DFT results

When AuTa (P4/mmm) (lattice fixed to that of AuCu) is calculated with DFT (LDA), the calculated band gap is 0.0 eV.

We ran HSE06@PBE on SiGe (P-6m2) and found that its calculated band gap is 0.9 eV. Experimentally, Si0.5Ge0.5 (alloy, amorphous) has an optical gap of 1.45 eV (film, hydrogenated a-Si,Ge:H, about 50 at.% Ge, glow discharge, Tauc plot).

When dilithium metasilicate (Li2SiO3) (Cmc21) is calculated with PBE+U, the calculated band gap is 5.3 eV.

We ran RPBE on Sr2ZnN2 (I4/mmm) and found that its calculated band gap is 0.9 eV.

We ran LAK on tetragonal lead(II) titanate (P4mm) (-1% (001) biaxial strain) and found that its calculated band gap is 2.4 eV.

We ran DFT-PBEsol on rock salt strontium monoxide (-0.5% (111) biaxial strain) and found that its calculated band gap is 3.1 eV. In the lab, unstrained SrO (rock-salt, Fm-3m) shows a band gap of 5.9 eV.

When copper dialuminide (CuAl2) (P4/mmm) (lattice fixed to that of IrAl2) is calculated with WC, the calculated band gap is 0.0 eV. When unstrained CuAl2 (CuAl2 type, I4/mcm) is measured, the band gap is 0 eV (a metal, no gap).

When Mg2La (Fd-3m) is calculated with optB88-vdW, the calculated band gap is 0.0 eV. Experimentally, Mg2La (Fd-3m) has a band gap of 0 eV (C15, a metal, no gap).